Calculated properties

When monoclinic Sr2ZrIrO6 in C2/m, monoclinic (at 6 gigapascals) is calculated with GGA-PBEsol, the mean density of states in a window of roughly ±0.2 eV centred on E_F is 0.494 states/eV per atom, the spin polarization near E_F is -22.86 % and the max. atomic spin moment m_s is 0.313 μ_B.